Simulation summary

PtPd2Ni [No. 12]; DFT-r2SCAN; field gradient's asymmetry (Pd): 0.08
CrFeGe2 [P21]; r2SCAN + SOC; orbital moments (spins along b, Cr): 0.003 μB; orbital moments (spins along b, Fe): 0.063 μB; orbital moments (spins along [1 0 0.69], Cr): 0.003 μB; orbital moments (spins along [1 0 0.69], Fe): 0.067 μB